r2SCAN+rVV10 predicts that wurtzite AlN alloyed with Mg and Hf at 16.7% and 16.7% of the cation sites, respectively (0 GPa, Al32Mg8Hf8N48 quasirandom supercell, single configuration, one polar domain) (remark: not checked against measurements) has an elastic stiffness constant C11 of 313 GPa, an elastic stiffness constant C12 of 140 GPa, an elastic stiffness constant C13 of 122 GPa, an elastic stiffness constant C33 of 232 GPa and an elastic stiffness constant C44 of 101 GPa. r2SCAN with semicore states predicts that an In atom (bonded to 5 O at 2.05 to 2.28 Å) in amorphous InGaZnO4 of low density (5.24 g/cm³) (defect-free, quenched sample 3) (remark: such values missed their lab check, which had only other elements; a learned potential made the glass) has a ¹¹⁵In quadrupolar coupling constant C_Q of 235 MHz. HISS predicts that interstitial O near the interface of amorphous Al2O3 on amorphous InGa3Zn2O8 (0.9 Å into the amorphous InGa3Zn2O8 from interface 2, bonded to 1 Al + 1 Ga + 1 O at charge +2, bonded to 1 Ga + 1 In + 1 Zn at charge -2) (remark: one site in one model; includes a wider rearrangement of the stack; the defect moves or rebonds away from this site; not converged with the cell's size; its depth differs with its charge; the same calculation in HSE06 missed its lab check) has a 0/-2 trap level above the valence band edge of amorphous InGa3Zn2O8 of 2.17 eV. rev-vdW-DF2 predicts that the dissociation of adsorbed SiH2Cl into adsorbed SiH2 and Cl on Si/Ti-terminated C54 TiSi2(131) (a < b < c setting) (remark: not checked against measurements) has a ΔE_rxn (species adsorbed separately) of -0.92 eV.